Calculated properties

According to PET-OMAD-S (machine-learned potential), Ga5NP3As (No. 44) has a formation energy per atom of -0.3 eV per atom.

At the DFT (r2SCAN) level, CuAl2-type CuIn2 (No. 140) shows a lowest optical phonon frequency at Γ (imaginary shown as negative) of 68.67 cm-1.

At the r2SCAN+D3(BJ) level, V4Se4Br3Cl (No. 8) shows a net magnetic moment μ of 0.7 Bohr magnetons per atom.

According to DFT-PBEsol, Sc2Tl2SSe3 (P3m1) has a formation energy per atom of -1.3 eV per atom.